## ThTi2O6 (C2/c)
HSE06 results
calculated least direct gap: 5.06 eV

## LiZn<sub>3</sub>AsSe<sub>2</sub> (Imm2)
HSE06 results
calculated least direct gap: 1.82 eV
density: 4.95 g/cm³
energy above competing phases: 31 meV/atom